Simulation summary

BaAg2TiS4 (I222), (010) surface plane, 10.5 Å thick film | r2SCAN+SOC (remark: doubtful: it includes the strain energy of another functional's geometry) | surface formation energy: 0.28 J/m^2
AgCuIn6 (C2/m), (110) surface plane, 3.9 Å thick film | DFT (PBE) | surface formation energy: 0.45 J/m^2
TiNbB2 (Amm2), (010) surface plane, 6.6 Å thick film | DFT (PBE) | surface formation energy: 3.52 J/m^2
TiSi3C4 (P3m1), (11-20) surface plane, 6.3 Å thick film | PET-OMAD-S (machine-learned potential) | surface formation energy: 2.31 J/m^2
TiTaC2 (R-3m), (11-20) surface plane, 7.7 Å thick film | DFT (PBEsol) | surface formation energy: 3.80 J/m^2
Sb4Se3Te3 (C2/m), (010) surface plane, 6.2 Å thick film | SevenNet-l3i5+D3(BJ) (machine-learned potential) | surface formation energy: 0.56 J/m^2
L12 MnNi3 (Pm-3m), (111) surface plane, 6.1 Å thick film | DFT (PBEsol) | surface formation energy: 2.44 J/m^2
CoPt2Ni (Pmmm), (110) surface plane, 6.4 Å thick film | PW91 (remark: doubtful: it includes the strain energy of another functional's geometry) | surface formation energy: 1.85 J/m^2
TaNbC (P3m1), (11-20) surface plane, 7.8 Å thick film | DFT (PBEsol) | surface formation energy: 3.54 J/m^2
YScN2 (P4/mmm), (110) surface plane, 21.3 Å thick film | DFT (PBE) | surface formation energy: 0.89 J/m^2
ZrMoIr2Si2 (Pmc21), (010) surface plane, 21.7 Å thick film | r2SCAN+rVV10 (remark: doubtful: it includes the strain energy of another functional's geometry) | surface formation energy: 2.95 J/m^2
tetragonal CaWO4, (001) surface plane, 11.5 Å thick film | PET-OMAD-S (machine-learned potential) | surface formation energy: 0.48 J/m^2
beta-Si3N4 (P63/m), (0001) surface, 4.4 Å film | PBE+D3(BJ) (remark: doubtful: it includes the strain energy of another functional's geometry) | surface formation energy: 3.14 J/m^2 [experiment: Si3N4 (phase not stated): mean surface energy 1.8 J/m² (clean powder surface)]
CrB-type CaSi (Cmcm), (001) surface, 3.9 Å film | PET-OMat-S (machine-learned potential) | surface formation energy: 0.81 J/m^2
Rh3Co2Al5 (C2/m), (100) surface plane, 6.0 Å thick film | r2SCAN meta-GGA (remark: doubtful: it includes the strain energy of another functional's geometry) | surface formation energy: 2.47 J/m^2
ScInAl2N4 (P3m1), (11-20) surface, 6.6 Å film | PET-MAD-S 1.6 (machine-learned potential) | surface formation energy: 1.58 J/m^2